First-principles data

## O vacancy near the interface of Hf$_{0.5}$Zr$_{0.5}$O$_{2}$/SiO$_{2}$ on Si(001), interface 4 between the lower (001) face of Si and amorphous SiO$_{2}$, 1.3 Å into the SiO$_{2}$, 2 Si nearest neighbours
TASK results
remark: one site in one model; the same calculation in HSE06 missed its lab check
disproportionation energy U_eff for 2 D^q → D^(q+1) + D^(q−1), q = +1: -1.17 eV

## the reaction cyclo[CH2CH2CHCHCH]* → CpH* + H* on Al/Cu-terminated η2-CuAl(001) (axes b < c < a)
r2SCAN+rVV10//rev-vdW-DF2 results
remark: the same calculation in rev-vdW-DF2 missed its lab check
activation barrier relative to the adsorbed reactant: 1.13 eV

## CoSi (cobalt monosilicide) (P2$_{1}$3), N at a vacancy trap on the Si sublattice
r2SCAN results
remark: not checked against measurements
log₁₀ c$_{v}$ for 50% N trapping at 100 °C (c$_{v}$ in vacancies per host atom): -23.5
log₁₀ c$_{v}$ for 50% N trapping at 400 °C (c$_{v}$ in vacancies per host atom): -13.1
log₁₀ c$_{v}$ for 50% N trapping at 800 °C (c$_{v}$ in vacancies per host atom): -8.3

## H atom adsorbed on Ir(111) at a PF$_{3}$ precoverage of 2.9 nm⁻², 1.03 nm² surface supercell
rev-vdW-DF2 results
remark: this method missed its lab check on clean surfaces
reaction energy of formation from gaseous H$_{2}$: -0.47 eV
weakening of adsorption relative to the clean surface (positive if weaker): 0.03 eV

## reaction Rh(Cp)* → Rh(cyclo[CCHCHCHCH])* + H* on Al/Rh-terminated RhAl(110) precovered with 2.0 Al(CH3) per nm², 1.01 nm² surface supercell
rev-vdW-DF2 results
remark: this method missed its lab check on clean surfaces' barriers
activation barrier relative to the adsorbed reactant: 1.11 eV
coverage-induced shift of the transition-state energy from its clean-surface value, both relative to the gas phase: -1.17 eV

## Mo$_{2}$C (molybdenum hemicarbide) (Pbcn), O$_{i}$ diffusion, direction of maximum diffusivity [001], in O$_{2}$ at 1 bar, extrapolated from infinite dilution, compound phases not considered
PBEsol + harmonic transition-state theory on rescaled r2SCAN geometries and vibrations results
remark: not checked against measurements; the lowest interstitial has a host atom off its site, which may take a high barrier to reach; in the undisturbed crystal it would dissolve less, bind to vacancies more strongly and perhaps move faster; reaching this path from the most stable site may cost more
log10 P (permeability in atoms/m/s, T = 400 °C): 13.4
log10 P (permeability in atoms/m/s, T = 800 °C): 14.9

## zinc-blende indium monophosphide (F$\bar{4}$3m), migration of the Zr$_{In}$–V$_{In}$ pair, path: the lowest for long-range travel, charge -2
r2SCAN results
migration energy ΔE$_{m}$: 1.63 eV

## gaseous BH2Et, name: ethylborane
G0W0@ωB97X-D3(BJ)//ωB97X-D3(BJ) results
ionization energy of occupied level 7, counted from the highest, degenerate levels grouped: 17.0 eV

## amorphous HfO$_{2}$ film on amorphous Al$_{2}$O$_{3}$, Hf atom (bonded to 6 O at 2.00 to 2.23 Å; 2.7 Å from the defect's centre; 3.3 Å into the amorphous HfO2 from the interface) at an O vacancy (charge +2; 5.1 Å into the amorphous HfO2 from the interface) in a stack
HSE06 results
remark: one small model of the interface; includes a wider rearrangement of the stack
IAO partial charge on Hf in the ground state: 1.53 e

## a-In–Ga–Zn–O with cation ratio In:Ga:Zn = 1:2:1, O atom (bonded to 3 In and 1 Ga at 1.97 to 2.24 Å), pristine, quenched model 8
LAK on r2SCAN geometries results
remark: such values missed their lab check; a learned potential made the glass
C_Q (e²qQ/h) of ¹⁷O: 2.00 MHz

## TaC (Fm-3m), S trapped at a vacancy of C, S next to 6 Ta and 12 C, including the vacancy's formation, S taken from H2S with release of H2, removed C referred to the pure element
RPBE on rescaled r2SCAN geometries results
remark: not checked against measurements
energy of solution ΔE$_{sol}$ (ZPE not included): 2.19 eV
solution energy including r2SCAN zero-point energy: 2.13 eV

## m-hafnium(IV) oxide, Ca-Cu pair (Ca$_{Hf}$–Cu$_{i}$), q = +1
r2SCAN results
net Bader charge of one hafnium atom located 3.9 Å from the centre of the defect: 2.61 e
net Bader charge of one oxygen atom located 4.1 Å from the centre of the defect: -1.36 e
net Bader charge of one oxygen atom located 5.4 Å from the centre of the defect: -1.34 e
net Bader charge of one oxygen atom located 5.7 Å from the centre of the defect: -1.34 e

## Nb (Im-3m), Pd migration by the interstitial mechanism
RPBE on r2SCAN geometries results
remark: not checked against measurements
dissolution energy of Pd at the rate-limiting saddle point (reference: bulk palladium): 2.68 eV

## monoclinic ZrO2 (P21/c), Rh on Zr's site, charge +2, spin 3/2, about C1 symmetry, nucleus: Zr with 7 O at 2.03 to 2.29 Å, 3.8 Å from the atom with the most spin
DD-PBE0 on HSE06 geometries results
remark: hardly checked against measurements for such a metal; a lower, rearranged state exists; the isotropic part lacks core polarization
Zr-91 spin-dipolar hyperfine constant A$_{dip}$ (A∥ = A$_{iso}$ + 2A_dip): 0.34 MHz

## Si vacancy with added 2 H near the interface of pseudomorphic Si0.75Ge0.25 on Si(001), depth in Si = 3.4 Å, relative to interface 1
HSE06 results
remark: one site in one model; a nearby site is lower; a lower state of another sort isn't counted; not checked against measurements
binding energy of 2 H relative to free atoms (positive = bound), in charge state 0 before and after: 6.15 eV
energy gained on binding 2 isolated hydrogen atoms, Fermi level at the VBM of Si$_{0.75}$Ge$_{0.25}$: 6.15 eV
E$_{b}$(2 H), free-atom reference, positive if bound, E$_{F}$ = E$_{VBM}$ + E$_{g}$/2 of Si$_{0.75}$Ge$_{0.25}$: 6.15 eV

## outward diffusion of C at the Al-terminated Al3Ti(110) surface, 1.4 C atoms/nm², from its most stable site 2.15 to 5 Å deep to that up to 2.15 Å deep
rev-vdW-DF2 results
remark: not checked against measurements; a whole plane shifted sideways, so it may depend on the slab's size
zero-point-exclusive overall barrier height: 1.80 eV
zero-point vibrational energy (ZPVE) correction to the barrier height: -0.04 eV
frequency factor at 300 °C: 1e+13 s⁻¹

## orthorhombic (Pca2_1) Hf$_{0.5}$Zr$_{0.5}$O$_{2}$(001) ferroelectric capacitor with N-terminated TiN(111) electrodes at zero bias, 8 cation planes thick, ordered alloy, rock-salt TiN strained to fit the film, abrupt single-domain model, polarization counted from cubic fluorite, with 1 O removed for each outermost cation at its top interface, polarized toward the top interface
RPBE on r2SCAN+rVV10 geometries results
remark: the same calculation in HSE06 missed its lab check; an electrode reconstructed
electron barrier height for polarization directed away from the interface: 1.27 eV
electron barrier Φ$_{e}$ at the interface with positive bound polarization charge: 0.52 eV
E$_{F}$ − E$_{V}$ at the interface that the polarisation points away from: 2.84 eV
depth of the valence-band maximum below the electrode Fermi level (P toward the interface): 3.59 eV

## bare Ge(111), with adatoms and rest atoms (2×2), etch step CH2F2(g) → CH2F (on 1 Ge) + F (on 1 Ge) (CH2F2 breaking its C-F bond), 1.66 nm² cell
transition-state theory on rev-vdW-DF2//r2SCAN+rVV10 results
remark: not checked against measurements
log10 of the rate of passage through the TS in s⁻¹ per free site from the gas-phase reactant at 1 Torr and 25 °C: -15.3
log10 of the rate of passage through the TS in s⁻¹ per free site from the gas-phase reactant at 1 Torr and 250 °C: -8.0
log10 of the rate of passage through the TS in s⁻¹ per free site from the gas-phase reactant at 1 Torr and 600 °C: -3.8
log10 k (k in s⁻¹, reaction from the adsorbed state, 25 °C): -8.3
log10 k (k in s⁻¹, reaction from the adsorbed state, 250 °C): 0.1

## I/Mo$_{3}$Si(110) (adatom, Si-terminated surface, preadsorbed Br at 7.4 nm⁻²), 1.35 nm² surface supercell
optB88-vdW//rev-vdW-DF2 results
remark: the same calculation in rev-vdW-DF2 missed its lab check on clean surfaces; the layer rearranges into a higher form than its reference, and a lower one may exist
surface binding energy of the adsorbate, E$_{b}$ (negative if bound): -1.37 eV
weakening of adsorption relative to the clean surface (positive if weaker): 1.17 eV

## the reaction CH3CH2CH2C* → CH3CH2CHC* + H* on Si-terminated HfSi(210) (axes b < c < a)
r2SCAN+rVV10//rev-vdW-DF2 results
remark: not checked against measurements
Δ$_{r}$E for separately adsorbed species: 0.19 eV

## the aqueous cleavage of the Hf-N bond of HfF3-NH2 (a cluster model of the oxidised surface of a nitride of Hf) by H2O2 (keeping its O-O bond), 3 further explicit waters, etchant at 1 mol/L, a path on which the metal first binds the new group
ωB97M-V/SMD//B3LYP-D4 results
remark: this method missed its lab check; the metal has fewer neighbors than in many solids, so may react far more easily than its film; the metal may hold too few waters; ωB97M-V's barriers on metals are below measured ones
gas-phase electronic term ΔE‡_gas of the Gibbs energy of activation at 25 °C: 23.9 kJ mol⁻¹
continuum solvation contribution to ΔG‡ at 25 °C: 13.1 kJ mol⁻¹
zero-point component ΔE$_{ZPE}$ of the Gibbs activation energy at 25 °C: 1.6 kJ mol⁻¹
thermal enthalpy term in the activation free energy at 25 °C: -2.1 kJ mol⁻¹
entropic barrier −TΔS‡ at 25 °C: 5.7 kJ mol⁻¹

## wurtzite gallium mononitride (P6$_{3}$mc), As-Mn pair (As$_{N}$–Mn$_{Ga}$), charge -1, spin 5/2, about C3v symmetry, nucleus: Mn with 3 N at 2.05 Å and 1 As at 2.35 Å, part of the defect and with the most spin
PBEsol on HSE06 geometries results
remark: not checked against measurements
e²Qq/h (⁵⁵Mn): 33.1 MHz

## rutile TiO2 with 2 Al for Ti and 1 O vacancy in 8 formula units, lowest arrangement found, (101) film strained 50% of the way to the lattice of RuO2, space group P1, the ideal rutile cell's axes
LDA results
remark: not checked against measurements; the film keeps a shear from its dopants' order; undoped rutile TiO2 comes out much too soft; includes local shifts around the defects
ionic dipole moment per unit volume from formal charges: 11.1 μC/cm2

## Al$_{3}$Sc (scandium trialuminide) (Pm$\bar{3}$m), Br at a vacancy trap on the Sc sublattice
RPBE on rescaled r2SCAN geometries results
remark: not checked against measurements
log₁₀ c$_{v}$ for 50% Br trapping at 100 °C (c$_{v}$ in vacancies per host atom): -31.9
log₁₀ c$_{v}$ for 50% Br trapping at 400 °C (c$_{v}$ in vacancies per host atom): -17.5
log₁₀ c$_{v}$ for 50% Br trapping at 800 °C (c$_{v}$ in vacancies per host atom): -10.9